First-principles data

According to transition-state theory on r²SCAN+rVV10, the reaction Hf(NEtMe)4 → HfC12H32N4(H)* (in which the surface's O-H bond parts, with what it took from the surface in brackets; Hf(NEtMe)4 = tetrakis(ethylmethylamido)hafnium) at a full inhibitor layer of bis(dimethylamino)dimethylsilane (bound by SiMe2(NMe2)2 + H* → SiC4H12N* + C2H7N; 1.7 per nm²) on a-HfO$_{2}$ with a surface OH coverage of 6.7 per nm² (1.19 nm² cell, gas at 10 Pa) (remark: not checked against measurements; a product has no bond to the surface, and might desorb; one patch of a glass that a learned potential made; the product can fall back, so it assumes a further step that takes 1 s; with estimated vibrations) has a log10(net TOF / s⁻¹) at 150 °C, without competing reactions of -11.5, a log10(net TOF / s⁻¹) at 250 °C, without competing reactions of -12.8 and a log10(net TOF / s⁻¹) at 350 °C, without competing reactions of -13.7.
At the transition-state theory on r²SCAN+rVV10 level, the reaction C4H11O2Si* + H2 → C4H12O2Si + H* at a full inhibitor layer of butyltrihydroxysilane (bound by Si(nBu)(OH)3 + H* → SiC4H11O2* + H2O; 2.8 per nm²) on a-SiO$_{2}$ with a surface OH coverage of 4.1 per nm² (1.45 nm² cell, gas at 10 Pa) (remark: this method missed its lab check on layers' densities and losses; one patch of a glass that a learned potential made; the slab has a lower form) shows a log10(net TOF / s⁻¹) at 150 °C, without competing reactions of -28.3, a log10(net TOF / s⁻¹) at 250 °C, without competing reactions of -22.4, a log10(net TOF / s⁻¹) at 350 °C, without competing reactions of -18.3 and a log10(net TOF / s⁻¹) at 450 °C, without competing reactions of -15.4.
According to transition-state theory on r²SCAN+rVV10, H2 adsorbed on a full inhibitor layer of butanal (bound by butanal → C4H7O* + ½ H2; 5.6 per nm²) on pristine TiN(100) (1.78 nm² cell, gas at 10 Pa) (remark: this method missed its lab check on layers' densities and losses) has a log10 θ$_{eq}$ of the intact molecule at 250 °C, neglecting reactions of -9.7.
According to r²SCAN+rVV10, tris(dimethylamino)silane adsorbed on a full inhibitor layer of butanethiol (bound by BuSH → C4H9S* + ½ H2; 6.1 per nm²) on bare W(110) surface (1.48 nm² cell) has a nearest-neighbour distance from the molecule's Si to inhibitor H of 3.07 Å, a Δz of the precursor's Si from the undisturbed layer's top heavy atom, positive above it of 2.8 Å and a sum of the Bader net atomic charges over the adsorbed molecule of 0.01 e.